PBEsol against the same mixture relaxed again gives MgBeSi₂P₄ (I-4) (compare: mixture) a ΔE vs. competing-phase mixture (PBEsol) of 53 meV/atom. PBEsol against the same mixture relaxed again gives olivine-type Mg₂SiSe₄ (compare: mixture) a ΔE vs. competing-phase mixture (PBEsol) of -42 meV/atom.